DFT results

TASK predicts that Hf on Al's site near the interface of amorphous HfO2 on amorphous Al2O3 (5.1 Å into the amorphous Al2O3 from interface 1, at a site bonded to 5 O) (remark: one site in one model; shallow levels aren't counted) has a stable defect charge from VBM to CBM of amorphous HfO2 of 1 e. TASK gives Sc replacing Hf near the interface of an amorphous HfO2 layer on amorphous SiO2 (0.0 Å deep in the a-HfO2 layer measured from interface 2, bonded to 7 O) (remark: one site in one model; shallow levels aren't counted; a charge that is stable in HSE06 wasn't tried in r2SCAN) a stable defect charge from VBM to CBM of amorphous HfO2 of -1 e.